{"formula": "calcium zirconium nitride (CaZr4N5)", "sg": "Immm, no. 71", "xc": "r²SCAN", "C11 [GPa]": 440, "C12 [GPa]": 107, "C13 [GPa]": 152, "C22 [GPa]": 478, "C23 [GPa]": 98.9, "C33 [GPa]": 434}
{"formula": "potassium indium fluoride (K6InF12)", "sg": "R-3, no. 148", "xc": "r²SCAN", "C11 [GPa]": 46.0, "C12 [GPa]": 23.8, "C13 [GPa]": 18.2, "C33 [GPa]": 42.4, "C44 [GPa]": 8.8, "C14 [GPa]": 1.5}
{"formula": "intermetallic MnCu4Al", "sg": "Cmmm, no. 65", "xc": "r²SCAN", "C44 [GPa]": 108, "C55 [GPa]": 3.2, "C66 [GPa]": 106}
{"formula": "intermetallic Ba4GaSn", "sg": "P-1, no. 2", "xc": "r²SCAN", "C24 [GPa]": 0.1, "C25 [GPa]": -0.1, "C26 [GPa]": -4.0, "C34 [GPa]": 3.8, "C35 [GPa]": -0.8, "C36 [GPa]": 3.3}
{"formula": "U(C2O4)2·2H2O", "sg": "C2/c", "xc": "r²SCAN+rVV10", "C44 [GPa]": 61.4, "C55 [GPa]": 14.1, "C66 [GPa]": 15.7, "C15 [GPa]": 2.3, "C25 [GPa]": 2.7, "C35 [GPa]": 5.8}
{"formula": "Ba2MnTeO6", "sg": "Fm-3m, no. 225", "xc": "r²SCAN+U", "C11 [GPa]": 199, "C12 [GPa]": 92.9, "C44 [GPa]": 83.4}
{"formula": "Zr2CoNiSb2", "sg": "I-42d", "xc": "r²SCAN", "C11 [GPa]": 265, "C12 [GPa]": 77.0, "C13 [GPa]": 76.3, "C33 [GPa]": 267, "C44 [GPa]": 65.3, "C66 [GPa]": 66.2}
{"formula": "intermetallic Mg2ZnInGa", "sg": "P2_1/m, no. 11", "xc": "r²SCAN", "C11 [GPa]": 82.6, "C12 [GPa]": 38.5, "C13 [GPa]": 36.9, "C22 [GPa]": 72.4, "C23 [GPa]": 44.0, "C33 [GPa]": 73.9}
{"formula": "Ba2Ru2Si2C", "sg": "C2/m, no. 12", "xc": "r²SCAN", "C46 [GPa]": 0.6}
{"formula": "MnAsTe4", "sg": "P2/m", "xc": "r²SCAN+rVV10", "C44 [GPa]": 17.7, "C55 [GPa]": 14.7, "C66 [GPa]": 8.3, "C15 [GPa]": -5.5, "C25 [GPa]": -0.1, "C35 [GPa]": -10.9}
{"formula": "RbFeBP2O8(OH)", "sg": "P2_1/c, no. 14", "xc": "r²SCAN+U", "C44 [GPa]": 26.0, "C55 [GPa]": 28.7, "C66 [GPa]": 47.5, "C15 [GPa]": 24.4, "C25 [GPa]": 16.8, "C35 [GPa]": 19.2}
{"formula": "CaGeS2", "sg": "Pmc2_1, no. 26", "xc": "r²SCAN", "C11 [GPa]": 99.3, "C12 [GPa]": 47.5, "C13 [GPa]": 25.4, "C22 [GPa]": 80.1, "C23 [GPa]": 7.1, "C33 [GPa]": 88.8}